## Ag$_2$ZnSiO$_4$ [Pc, No. 7], Se-on-Zn substitution (Se$_\text{Zn}$), 1 out of 4
PBEsol results
ΔE$_{sub}$: 3.33 eV

## KBiTe$_2$ [R$\bar{3}$m, No. 166], (11$\bar{2}$0) facet, thickness t = 4.5 Å
HSE12 results
VBM depth below vacuum: 5.01 eV

## LaAlWO6 [P312], Ti substituting for La, 1 in 6
r²SCAN results
ΔE$_{sub}$: 4.21 eV

## Ag2SiS3 [Cmc21]
PBEsol results
E$_{onset}$ (α = 10 μm⁻¹): 2.306 eV
optical reflectance for 589 nm light: 28.60 %
refractive index at 589 nm: 3.277
extinction coefficient at 589 nm: 0.256
refractive index at 193 nm: 2.114
extinction coefficient at 193 nm: 1.711

## ordered Si$_{0.5}$Ge$_{0.5}$ [P2$_1$/m, No. 11], Bi-on-Si substitution (Bi$_\text{Si}$) (next to 1 Ge and 3 Si), 1 out of 16
PBEsol results
theoretical E$_{gap}$ (HOMO-LUMO): 0.000 eV

## MgCd$_2$Te$_3$ [Cmc2$_1$, No. 36], (110) facet, thickness t = 9.0 Å
r²SCAN results
E$_{vac}$ − E$_{CBM}$: 3.42 eV

## palladium [Fm$\bar{3}$m, No. 225], substitutional As impurity (As$_\text{Pd}$), 1 out of 27
optB88-vdW results
density of states within about 0.4 eV of the Fermi energy: 1.616 states/eV per atom

## HfZrVS$_6$ [R3, No. 146], 2D sheet, 1-layer slab
rVV10 results
density of states within about 0.2 eV of the Fermi energy: 0.554 states/eV per atom
electron spin polarization in an energy window around E$_F$: 99.55 %
highest spin moment of any atom: 1.029 Bohr magnetons